{"formula": "Cd2GaF7", "sg": "C2/m, no. 12", "xc": "r2SCAN meta-GGA", "electronic permittivity by r2SCAN": 2.53}
{"formula": "K3MgBiCN2", "sg": "P3m1, no. 156", "xc": "HSE06 with spin-orbit coupling", "valley splitting of the valence edge in HSE06 [meV]": 0.000, "share of Rashba's pattern in the conduction edge's spins in HSE06 [%]": 0.00, "share of Rashba's pattern in the valence edge's spins in HSE06 [%]": 0.00}